Crystal  Space group  Case  Method  Calculated E_gap [eV]
CsInSe3  P2_1/c, No. 14  on the lattice of CsInTe3  HSE06@PBE  2.39
β-Ge3N4  -  +2.4% biaxial strain in the (0001) plane, other dimensions held  DFT-PBEsol  1.36
Li2TaSbO6  P4/m, No. 83  -  DFT-HSE06  3.16
AlGaAs2  F-43m  -  HSE03  1.56